1. CaBaLi2H6 (space group #121): DFT (r2SCAN) atomic volume 11.4 Å3/atom
2. crystal of Ga2O3 grown at anion share 0 and a temperature of 1300 °C, with magnesium doping of 10^19.3 per cm³: r2SCAN acceptor ionization energy 0.385 eV
3. ErVO4 (space group I41/a): DFT (r2SCAN) ρ_calc 6.80 g/cc, energy above the lowest-energy combination of other phases 23 meV atom⁻¹
4. manganese(II) iodide (space group #164): r2SCAN+rVV10 net magnetic moment μ 0.00 μB/atom
5. In2ZrBr6 (space group P4/mnc): hybrid DFT (HSE06) calculated lowest direct bandgap 2.88 eV
6. BiSbBr4Cl2 (space group #5): DD-r2SCANH with spin-orbit coupling lowest direct band-to-band transition energy minus band gap in DD-r2SCANH 0.03 eV
7. ZrHf2MgN4 (space group #139), hydrogen at an interstitial site: DFT (r2SCAN) binding energy Eb of one inserted H atom -1.54 eV, volume change on inserting one H atom 3.6 Å^3, total magnetic moment of the cell with one extra H atom relative to the pristine cell 0.00 Bohr magnetons
8. bismuth oxide (space group #139): r2SCAN+rVV10 formation energy -1.06 eV atom⁻¹ [experiment: Bi2O3 (P21/c): formation enthalpy = -573.9 kJ/mol, or -1.19 eV/atom]
9. FeGe2 (space group I4/mcm): DFT (PBE) net magnetic moment μ 0.00 μB/atom
10. C in Ga32In4N36: HSE06 with charge correction, and PBE+U band edges corrected to HSE06 energy level above the valence-band maximum (VBM) 0.8661 eV, emission energy 1.49 eV
11. calcium cyanamide (space group #166): r2SCAN+U ΔSCF Eu²⁺ Stokes shift 0.56 eV
12. SnNi2Ti2Sb (space group #160): r2SCAN+rVV10 formation energy -0.59 eV atom⁻¹